Within LAK on r2SCAN geometries, F-43m AlP containing 3.8×10²⁰ cm⁻³ of Be_Al defects (1.56% of Al sites) (periodic charge-neutral doping, pristine r2SCAN lattice constants, SOC not included) (remark: not checked against measurements) is found to have a free holes per dopant of 1.
Within HSE06 on r2SCAN geometries, diamond-structure Ge (Fd-3m) in which Cd replaces 1.56% of the atoms (N_Cd = 6.8×10²⁰ cm⁻³) (periodically doped with neutral impurities, r2SCAN cell parameters from before doping, excluding SOC, CB edge read at the L point) (remark: not checked against measurements) is found to have a free holes per dopant of 2.
Within TASK on r2SCAN+rVV10 geometries, HfS2 (P-3m1) with N on 5.56% of the S sites (1.7×10²¹ cm⁻³) (bulk layered crystal, periodic array of neutral dopants, at the undoped r2SCAN+rVV10 lattice, no spin-orbit coupling) (remark: not checked against measurements) is found to have a free holes per dopant of 1.
Within LAK on r2SCAN geometries, F-43m GaAs containing 6.9×10²⁰ cm⁻³ of Mn_Ga defects (3.12% of Ga sites) (periodic dopant array, charge state q = 0, cell fixed to the undoped r2SCAN lattice, local symmetry -43m, no SOC) (remark: not checked against measurements; one dopant per cell can't show mixed charge states) is found to have a free holes per dopant of 1.
Within TASK on r2SCAN geometries, CdTe (F-43m) with N on 6.25% of the Te sites (9.0×10²⁰ cm⁻³) (periodic array of neutral dopants, at the undoped r2SCAN+rVV10 lattice, no spin-orbit coupling) (remark: not checked against measurements) is found to have a free holes per dopant of 1.
Within TASK on r2SCAN geometries, F-43m AlAs containing 6.8×10²⁰ cm⁻³ of Si_As defects (3.12% of As sites) (periodic charge-neutral doping, pristine r2SCAN lattice constants, SOC not included) (remark: not checked against measurements) is found to have a free holes per dopant of 1.
Within r²SCAN, GaP (F-43m) with Si on 1.56% of the P sites (3.9×10²⁰ cm⁻³) (periodic array of neutral dopants, at the undoped r2SCAN lattice, no spin-orbit coupling) (remark: not checked against measurements) is found to have a free holes per dopant of 1.